Calculated properties

* 1T-SiTe2 (P-3m1), titanium atom occupying a silicon lattice site (Ti_Si), 1 in every 9 substituted: r2SCAN+rVV10 lattice parameter a 3.799 Å, c-axis lattice parameter 6.792 Å, mean dopant-site bond length (CN = 6) 2.757 Å, volume change per atom 0.827 %
* Ca5CoO6 (C2/m), neutral hydrogen interstitial defect (H_i), 36 atoms/cell: PBEsol+DMFT largest long-lived d-shell local moment in the paramagnetic state 2.923 Bohr magnetons, largest equal-time local magnetic moment of any d shell 2.939 Bohr magnetons
* MgSiO3 ilmenite, iron atom occupying a silicon lattice site (Fe_Si), doped with 25% iron: DFT-r2SCAN (remark: doubtful: the run may have ended in a false, metastable or unconverged electronic or spin state) lattice parameter a 4.800 Å, c-axis lattice parameter 13.60 Å, mean dopant-site bond length (CN = 6) 1.916 Å, volume change per atom 3.190 %
* Ba2SrTeO6 (R-3), yttrium atom occupying a barium lattice site (Y_Ba), 1 in every 8 substituted: DFT-PBEsol theoretical largest eigenvalue gap in the neighborhood of the Fermi level 2.389 eV, theoretical electronic gap between occupied and empty levels 0.000 eV
* ZrPd14In (P4/mmm), neutral palladium vacancy (V_Pd) (site 5 of 5), 32 atoms/cell: AM05 density of states within about 0.4 eV of the Fermi energy 1.058 states/eV per atom
* TiRh4Zn2Al (P4/mmm), neutral aluminum-on-rhodium antisite defect (Al_Rh), pure-element reservoirs, 32-atom supercell: vdW-DF (remark: doubtful: it includes the strain energy of another functional's geometry) defect formation enthalpy ΔH_f 1.7 eV
* AuAg5Te8 (I-4), neutral silver vacancy (V_Ag) (next to 4 Te), 28 atoms/cell: DFT-HSE06 theoretical largest eigenvalue gap in the neighborhood of the Fermi level 0.216 eV, theoretical electronic gap between occupied and empty levels 0.000 eV
* Ni3PdB2 (Pm): optB88-vdW (remark: doubtful: it includes the strain energy of another functional's geometry) ΔH_mix relative to Pd2B (Pnnm) and Ni2B (Pnnm) 47.96 meV/atom
* ZrAuGe2 (C2/m), mercury atom occupying a gold lattice site (Hg_Au), 1 in every 8 substituted: DFT-PBEsol density of states within about 0.4 eV of the Fermi energy 0.419 states/eV per atom
* MoIr (P4/mmm): r2SCAN+D3(BJ)-ATM density of states within about 0.2 eV of the Fermi energy 0.469 states/eV per atom, mean magnitude of the group velocity on the Fermi surface 7.785 10⁵ m/s
* ScNi2Ge2(100) (I4/mmm), 7.7-Å-thick slab: SevenNet-l3i5 (machine-learned potential) E_surf 1.1 J/m2
* VAlO3(100) (P2_1/m), 4.9-Å-thick slab: r2SCAN+D3(BJ) (remark: not the ground state) E_surf 1.8 J/m2
* Nb2Ni (I4/mcm), zirconium atom occupying a niobium lattice site (Zr_Nb), 1 in every 16 substituted: DFT-r2SCAN energy of substitution -0.1 eV
* CrMnAl2(110) (P4mm), 6.1-Å-thick slab: optB86b-vdW work function φ 4.7 eV
* Sr2ZnPAs(100) (Cmc2_1), 6.3-Å-thick slab: DFT-HSE06 valence band maximum below the vacuum level 3.8 eV
* GaAl4N5(001) (Immm), 21.7-Å-thick slab: DFT-HSE06 electron affinity χ 2.9 eV
* Hf5In3 (Cmmm), neutral hafnium vacancy (V_Hf) (site 1 of 3), 32-atom simulation cell, In-rich chemical potentials: PET-OMat-S (machine-learned potential) defect formation enthalpy ΔH_f 1.6 eV
* KMnO4(001) (Pnma), 7.4-Å-thick slab: DFT-r2SCAN electron affinity χ 5.6 eV
* CsTlBr2 (R-3m), neutral Cs vacancy, 28-atom cell: DFT-PBEsol net magnetic moment of the simulation cell (spin only) 0.976 Bohr magnetons, max. atomic spin moment m_s 0.072 Bohr magnetons
* BaSrMgAs2 (Cmc21), (110) surface, 13.1 Å film: DFT-HSE06 electron affinity χ 1.7 eV
* Cd2Hg3S3Se2 (Imm2), neutral lithium interstitial defect (Li_i), 30 atoms/cell: DFT-PBEsol theoretical electronic gap between occupied and empty levels 0.000 eV
* delta-GaSe, cadmium atom occupying a gallium lattice site (Cd_Ga) (site 2 of 4), doped with 4.17% cadmium: rVV10 (remark: doubtful) net magnetic moment of the simulation cell (spin only) 0.118 Bohr magnetons, max. atomic spin moment m_s 0.015 Bohr magnetons
* YSi3 (I4/mmm), calcium atom occupying an yttrium lattice site (Ca_Y) (17-fold site), 1 in every 8 substituted: DFT-r2SCAN density of states within about 0.4 eV of the Fermi energy 0.316 states/eV per atom
* In5NP2As2 (Cm), neutral indium vacancy (V_In) (site 3 of 5), 30 atoms/cell: DFT-HSE06 (remark: doubtful: the moment doesn't fit the electron count, so bands are partly filled on this k-mesh) theoretical largest eigenvalue gap in the neighborhood of the Fermi level 0.317 eV, theoretical electronic gap between occupied and empty levels 0.000 eV, net magnetic moment of the simulation cell (spin only) 0.504 Bohr magnetons, max. atomic spin moment m_s 0.104 Bohr magnetons
* Mn4FePtNi4(110) (P4mm), 8.2-Å-thick slab: DFT-PBEsol net magnetic moment μ 2.0 μB/atom
* Ti5Pd (P4/mmm), neutral titanium self-interstitial (Ti_i), 24-atom simulation cell, Ti-rich chemical potentials: DFT-HSE06 (remark: doubtful: it includes the strain energy of another functional's geometry) defect formation enthalpy ΔH_f 3.2 eV
* TiTaAlN(11-20) (P-6m2), 4.5-Å-thick slab: HSE12s+SOC theoretical bandgap 0.0 eV
* MoReSe4 (Pmmn), sheet, 4 ML: r2SCAN+D3(BJ) work function φ 4.3 eV
* Ag3SF2(010) (Immm), 4.9-Å-thick slab: DFT-PBEsol density of states within about 0.2 eV of the Fermi energy 0.240 states/eV per atom
* CuIn2AsTe2 (I-4m2), (100) surface, 8.7 Å film: HSE12 valence band maximum below the vacuum level 5.0 eV
* La2Pd3IrSn4 (C222), nickel atom occupying a palladium lattice site (Ni_Pd) (4-fold site), 1 in every 9 substituted: DFT-PBEsol density of states within about 0.4 eV of the Fermi energy 0.604 states/eV per atom
* Cu2In2Sb(100) (C2/m), 4.3-Å-thick slab: DFT-HSE06 (remark: doubtful: it includes the strain energy of another functional's geometry) E_surf 0.6 J/m2